{"formula": "InAl3N3P", "sg": "Amm2", "case": "on the lattice of GaAl3N3P", "xc": "r2SCAN", "calculated band gap [eV]": 0.0}
{"formula": "chalcopyrite zinc tin arsenide", "case": "+1% isotropic strain within the (001) plane", "xc": "LDA", "calculated band gap [eV]": 0.0, "experiment": "unstrained ZnSnAs2 (chalcopyrite, I-42d): band gap 0.73 eV (at Γ)"}
{"formula": "Sc2HfIn3", "sg": "P4/mmm", "xc": "PBEsol", "calculated band gap [eV]": 0.0}
{"formula": "Ga5Al2SbAs6", "sg": "R3m", "xc": "HISS+SOC", "calculated band gap [eV]": 0.7}
{"formula": "ZnSc3C", "sg": "P6_3/m", "case": "in the Sc3ZnO lattice", "xc": "PBEsol+U", "calculated band gap [eV]": 0.0}
{"formula": "Cs2Mg2PAs", "sg": "P4mm", "xc": "mBEEF", "calculated band gap [eV]": 1.9}
{"formula": "Ru3NbTaHf", "sg": "P4mm", "xc": "OFR2", "calculated band gap [eV]": 0.0}
{"formula": "Nb2Zr2CN3", "sg": "Cmmm", "xc": "HSE06", "calculated band gap [eV]": 0.0}
{"formula": "AlInSrGe2", "sg": "P3m1", "xc": "HSE12s+SOC", "calculated band gap [eV]": 0.0}
{"formula": "AgCa2LiBr6", "sg": "R3", "xc": "HSE06", "calculated band gap [eV]": 4.6}
{"formula": "CuInSn", "sg": "R-3m", "xc": "HSE06", "calculated band gap [eV]": 0.0}
{"formula": "AlHf5C2", "sg": "P-6m2", "xc": "HSE12s", "calculated band gap [eV]": 0.0}